Crystal & Space group & Case & Theory & Remark & Result \\
\hline
bare Ir(111) surface & - & C atom (in a molecule with no bond to the surface; bonded to H, N and 2 C; one of 2 alike) of intact adsorbed SiH3(NiPr2), surface coverage 0.98 nm⁻² & PBEsol ΔSCF on r2SCAN+rVV10 geometries & its lab check passed, but had no case like this; at best metastable, as a reacted form is lower & C 1s core-level binding energy relative to EF (calibrated against one experimental peak) 284.63 eV \\
bare Pd(111) surface & - & C atom (bonded to O and 2 C, and to Pd of the surface; C-O 1.32 Å, C-C 1.46 to 1.51 Å, C-surface Pd 2.19 Å) of intact adsorbed acetylacetone (enol), surface coverage 0.95 nm⁻² & RPBE ΔSCF on r2SCAN+rVV10 geometries & its lab check passed, but had no case like this & C 1s core-level binding energy relative to EF (calibrated against one experimental peak) 285.46 eV \\
wurtzite ZnO & No. 186 & Zn vacancy defect complexed with Cu replacing Zn (Vac_Zn–Cu_Zn), spin magnetic moments of 2 and 1 μB in charge states -1 and -2, respectively, metastable in charge state -1 & DFT (r2SCAN) & such energies were too low in their lab check & vertical excitation energy from the defect level to the CBM, initial charge state -2 0.78 eV; vertical emission energy for radiative capture of a hole by the defect in charge state -2 0.48 eV \\
TiSi & Pnma & randomly placed interstitial C atoms, 6.2 per 100 lattice sites & LDA on PBEsol geometries & the interstitials may not be on their most stable site & density of states at the Fermi level 0.42 states/(eV atom) \\
vitreous GeS2 & - & one N2 molecule & transition-state theory on PBE0-D3(BJ) on r2SCAN+rVV10 geometries & not checked against measurements; a learned potential made the glass; uncertain by an order of magnitude or more; a real film may be far more permeable; in some cells the top is approximate, as no saddle converged, or one of the path's saddles is unconfirmed, so the barrier may be too low, or the energy may include a settling of the glass & log10 permeability in mol/(m s Pa) at 25 °C (dilute-gas limit, median of 5 cells) -22.1; log10 permeability in mol/(m s Pa) at 200 °C (dilute-gas limit, median of 5 cells) -19.4; log10 permeability in mol/(m s Pa) at 400 °C (dilute-gas limit, median of 5 cells) -17.9 \\
m-ZrO2 (001) slab in vacuum (P21/c, 6 cation layers) & - & Y-doped on Zr sites in a 2×1 cell, 2 Y and 1 O vacancy per 54 Å² cell, bare, dopants in the outermost cation layer & r2SCAN+rVV10 & not checked against measurements & solution energy E_sol with respect to C-type Y2O3 and monoclinic ZrO2 -0.083 eV per Y; change in the vacuum level difference across the slab relative to the undoped slab (surface closer to the dopants minus surface farther away) -1.18 eV \\
a bilayer of GaSe-type GaInSe2 (Se-Ga-In-Se from the bottom) in AbbA BccB stacking & - & sites lettered from the bottom, anions in capitals & optB86b-vdW & not checked against measurements & Δφ (electrostatic potential in vacuum, above minus below) -421.7 mV; rigid-layer shear (C) mode frequency 13.4 1/cm; layer-breathing phonon frequency with the layers treated as rigid 23.8 1/cm \\
β-phase Si3N4(0001) with surface group densities of 6.0 nm⁻² (NH2) and 6.0 nm⁻² (NH) & - & reaction N-H* + Cu(acac)2 → N-Cu(acac)* + Hacac (first ligand exchange), surface supercell of 1.50 nm² & ωB97M-V//r2SCAN+rVV10 & r2SCAN+rVV10 missed its lab check on barriers; a higher saddle may lie on the way; the saddle covers only a later part of the step & surface reaction barrier from the adsorbed reactant, E_act 0.93 eV; transition-state energy relative to the separated reactants -0.26 eV; maximum uphill energy along the full pathway through desorption, from any state to any later one 1.72 eV \\
H migration toward the Si-terminated (021) face of ZrSi2 from below & - & axes c < a < b, 1.6 H atoms/nm², from its most stable site 2.58 to 5.16 Å deep to that up to 2.58 Å deep & r2SCAN+rVV10 on rescaled rev-vdW-DF2 geometries & not checked against measurements & overall activation energy (no ZPE) 0.26 eV \\
amorphous oxide with a metal composition of In:Ga:Zn = 1:2:1 & - & In atom (neighbours O at 2.08, 2.10, 2.15, 2.20, 2.36 and 2.54 Å; nearest metal Ga at 3.06 Å; 4.1 Å from the defect) at an O vacancy holding one H (charge 0; as H on metal; the missing O was bonded to 1 In, 1 Ga and 1 Zn; nearest metals Zn at 1.7 Å, Ga at 2.0 Å, In at 2.6 Å, Ga at 3.1 Å and Ga at 3.3 Å) & LAK on r2SCAN geometries & a learned potential made the glass; it may ionize in a larger cell; this form is never the stable one in HSE06 & s contribution to the local spin moment in the PAW sphere 0.002 electrons; p component of the local spin magnetization in the PAW sphere 0.000 electrons; d component of the site-projected spin magnetisation (PAW sphere) 0.000 electrons \\
elementary step *HCO → *CH + *O on the Si/Ti-terminated (131) facet of TiSi2 (C54 structure, a < b < c) & - & - & rev-vdW-DF2 & this method missed its lab check & reaction barrier measured from the adsorbed reactant 0.88 eV \\
Mn diffusion along the Σ7 (21-30)[0001] symmetric tilt grain boundary in hcp Ru & - & - & DFT (PBEsol) & the same calculation in r2SCAN missed its lab check & E(substitutional Mn) − E(most stable Mn state there) 0.00 eV; E(Mn_Ru + V_Ru pair) − E(most stable Mn state there) 0.92 eV; ΔE_int for Mn (interstitial or interstitialcy, relative to the most stable Mn state there) 0.35 eV \\
layered hexagonal AlN alloyed with Ga and Lu (12.5% and 12.5% of the cation sublattice, respectively), flat layers imposed & - & zero stress, one Al36Ga6Lu6N48 special quasirandom structure (SQS) & HSE06 on r2SCAN+rVV10 geometries & not checked against measurements & total energy difference with respect to the wurtzite phase 230.2 meV per formula unit \\
amorphous oxide with a metal composition of In:Ga:Zn = 3:1:1 & - & O atom (bonded to 3 In and 1 Zn; 3.02 Å from the defect) at an O vacancy (charge 0; the missing O was bonded to 3 In and 1 Zn; nearest metals In at 1.8 Å, In at 2.1 Å, Zn at 2.4 Å, In at 2.4 Å and Ga at 2.9 Å) & DFT (r2SCAN) & such values missed their lab check; a learned potential made the glass & nuclear quadrupole coupling constant C_Q of ¹⁷O 3.20 MHz; asymmetry parameter η of the electric field gradient tensor 0.61 \\
SiON wet-etch step in which H2F3⁻ cleaves the Si-N bond of the model cluster Si(OSiH3)2(NH2)-NHSiH3 in water & - & 3 added explicit waters, c(etchant) = 1 mol/L, along the associative path & PBE0-D3(BJ)/SMD//B3LYP-D4 & this method missed its lab check; probably overstates the barrier, as another protonated group would leave first; ωB97M-V's Si-N barriers are far below those from measured etch rates & free energy of activation ΔG_act (25 °C, max. rise from reactants or any prior minimum) 51.8 kJ mol⁻¹; decadic logarithm of the Eyring–Polanyi rate per bond in s⁻¹ at 25 °C with etchant at 1 mol dm⁻³ 3.7 \\
indium zinc oxide (amorphous, 1 In per 5 Zn) & - & Zn atom (bonded to 4 O; 2.40 Å from the defect) at interstitial H (charge -1; as a hydroxyl; nearest metals Zn at 2.4 Å, Zn at 2.4 Å, In at 2.6 Å, Zn at 2.7 Å and In at 2.9 Å) & HSE06 on r2SCAN geometries & such values missed their lab check; a learned potential made the glass; it may ionize in a larger cell; metals trap two of the electrons, and in HSE06 such forms are almost never as stable as charge +1; the sign means little, as η is near 1 & ⁶⁷Zn C_Q -12.2 MHz \\